Crystal  Case  Functional  Remark  ΔE per O → 2 Cl exchange vs. the bare slab (HCl in, H₂O out, negative if favorable) [eV]
substrate-free Hf₀.₅Zr₀.₅O₂ film with a thickness of 6 cation layers, cut parallel to the (001) plane of the polar Pca21 crystal  polar c axis, alternating Hf and Zr planes, 1 O per 26 Å² cell on each surface replaced by 2 Cl apiece, surfaces labeled by the as-cut polarization  PBEsol on r2SCAN+rVV10 geometries  not checked against measurements; the film left that phase as it relaxed, and what it became depends on the search; rough, as the bare film leaves this phase  -0.963